How well do first-principles methods describe RbBe3MnF9 (P-6c2)?

Lattice constant a: calculated: PBE+U 6.872 Å | lab: 6.784 Å (benitoite type, powder)
Lattice constant c: calculated: PBE+U 9.988 Å | lab: 9.855 Å (benitoite type, powder)